Simulation summary

## hexagonal Xe (P63/mmc)
DFT (LDA) results
ΔE vs. FCC: -0.04 meV atom⁻¹